the reaction Ru(Cp)* + O* → Ru* + cyclo[CH(O)CHCHCHCH]* on Ru(10-11) by rev-vdW-DF2 (remark: this method puts whole depositions too far uphill) → reaction energy with each species adsorbed separately 1.05 eV
Mo(110) with 5.4 Cl per nm² on its terrace, etch step *MoCl2 + *Cl → MoCl3(g) (the Mo is an adatom, and takes Cl from the terrace), 1.12 nm² cell by r²SCAN+rVV10 (remark: not checked against measurements; a structure isn't fully relaxed) → reaction energy with the products still adsorbed 0.77 eV
amorphous SiO₂ surface bearing 4.1 OH groups per nm², reaction O-H* + Mo(NtBu)2(NMe2)2 → O-Mo(NtBu)2(NMe2)* + HNMe2 (Mo(NtBu)2(NMe2)2 = bis(tert-butylimido)bis(dimethylamido)molybdenum) at a full inhibitor layer of acetic acid (bound by AcOH + OH* → C2H3O2* + H2O; 3.4 per nm²), less one molecule per cell,, in-plane cell area 1.45 nm² by HSE06-D3(BJ)//r²SCAN+rVV10 (remark: not checked against measurements; one patch of a glass that a learned potential made; the slab has a lower form) → energy of the adsorbed products relative to the separated reactants -1.43 eV
the reaction CH3CH2CHC* → CH2CH2CHC* + H* on Rh(211) by optB88-vdW//rev-vdW-DF2 (remark: not checked against measurements) → reaction energy with each species adsorbed separately -0.03 eV
Ir(111) with a terrace Cl coverage of 3.9 nm⁻², etch step *IrCl2 + *Cl → IrCl3(g) (the Ir is an adatom, and takes Cl from the terrace), 1.02 nm² slab cell by r²SCAN+rVV10 (remark: not checked against measurements; the open-shell product is less sure) → reaction energy to the separated products 4.54 eV, desorption energy of the gaseous reaction product 4.64 eV
amorphous Si₃N₄ with surface densities of 4.3 NH₂ and 4.3 NH per nm², reaction [CH3O3S]* + HfCp(NMe2)3 → NMe2* + [CH3O3S]Hf(C5H5)(NMe2)2 (HfCp(NMe2)3 = (cyclopentadienyl)tris(dimethylamido)hafnium) at a full inhibitor layer of methanesulfonic acid (bound by MeSO3H + NH2* → CH3SO3* + NH3; 3.4 per nm²), less one molecule per cell,, in-plane cell area 1.16 nm² by r²SCAN+rVV10 (remark: not checked against measurements; its edge-sharing tetrahedra may be unusually reactive; one patch of a glass that a learned potential made; the slab has a lower form) → energy of the adsorbed products relative to the separated reactants -1.08 eV, net reaction energy with reactants and products at infinite separation -0.44 eV
Si(100)-2×1:H, with a single H on every dimer atom, reaction Si3H8 → SiH(SiH3)2* + H* (opening one of the surface's Si-Si bonds), in-plane cell area 1.18 nm² by HSE06-D3(BJ)//r²SCAN+rVV10 (remark: not checked against measurements) → energy of the adsorbed products relative to the separated reactants -0.68 eV
clean a-HfO₂, etch step *HfBr3 + HBr(g) → *HfBr3-Br + H (on 1 O) (HBr splitting its H-Br bond; once the site has reacted with 3 HBr), 1.19 nm² slab cell by HSE06-D3(BJ)//r²SCAN+rVV10 (remark: not checked against measurements; a surface atom is also pulled from its site; one patch of a glass that a learned potential made; other bonds change too; the product isn't quite the equation's) → energy of reaction, separated reactants to product -1.54 eV